FeTiSr2O6 (Fm-3m, cubic) by r²SCAN (remark: doubtful: the run may have ended in a false, metastable or unconverged electronic or spin state) -> density of states within about 0.2 eV of the Fermi level 0.403 states/eV per atom, spin polarisation near the Fermi level -44.41 %, largest spin moment on one atom 2.209 μB
SiSeBr2 (C2/m, monoclinic) by rev-vdW-DF2 -> density of states within about 0.2 eV of the Fermi level 0.250 states/eV per atom
ordered In0.75Ga0.25Bi (P-43m, cubic) by PBE -> density of states within about 0.2 eV of the Fermi level 0.086 states/eV per atom
T′-PdLa2O4 (I4/mmm, tetragonal), at 4 GPa by PBE (remark: doubtful) -> density of states within about 0.2 eV of the Fermi level 0.339 states/eV per atom
β-nickel monoaluminide by PBE -> density of states within about 0.2 eV of the Fermi level 0.426 states/eV per atom, mean Fermi velocity 6.890 10⁵ m/s
Ni3Pd3FeMn (Pmm2, orthorhombic), +2.4% uniaxial strain along [001], other dimensions held by PBEsol -> density of states within about 0.2 eV of the Fermi level 0.726 states/eV per atom, spin polarisation near the Fermi level -40.42 %, largest spin moment on one atom 3.635 μB, energy relative to the unstrained cell 5.655 meV/atom, uniaxial stress, positive in tension 6.069 GPa
Ta3Hf2C5 (C2/m, monoclinic), -3% uniaxial strain along [010] by PBE -> density of states within about 0.2 eV of the Fermi level 0.274 states/eV per atom, uniaxial stress, positive in tension -21.15 GPa
B2 TiRu by PBEsol -> density of states within about 0.2 eV of the Fermi level 0.254 states/eV per atom, mean Fermi velocity 7.363 10⁵ m/s, melting point 2496 K [experiment: melting point = 2130 °C (B2, congruent, approximate)]
hexagonal molybdenum monophosphide, -1.5% biaxial strain in the (0001) plane by LDA -> density of states within about 0.2 eV of the Fermi level 0.350 states/eV per atom, mean Fermi velocity 6.792 10⁵ m/s, energy relative to the unstrained cell 8.384 meV/atom, mean in-plane stress, positive in tension -6.356 GPa
MnNi2Zn (Pmmm), +1.5% shear strain between [010] and [100] by PBE+rVV10L -> density of states within about 0.2 eV of the Fermi level 0.439 states/eV per atom, mean Fermi velocity 4.503 10⁵ m/s, spin polarisation near the Fermi level 3.40 %, largest spin moment on one atom 3.375 μB, energy relative to the unstrained cell 1.001 meV/atom, shear stress 1.790 GPa
Nb2SnPbO6 (P4/mmm, tetragonal), +2.4% biaxial strain in the (100) plane, other dimensions held by LAK -> density of states within about 0.2 eV of the Fermi level 0.437 states/eV per atom
CoFeB2 (Pmc21, orthorhombic) by WC -> density of states within about 0.2 eV of the Fermi level 0.580 states/eV per atom, spin polarisation near the Fermi level -61.62 %, largest spin moment on one atom 0.980 μB